Crystal & Space group & Method & Electron band mass [m_0] \\
\hline
TiRb$_2$Cl$_4$F$_2$ & C2/m & r2SCAN+rVV10 & 3.97 \\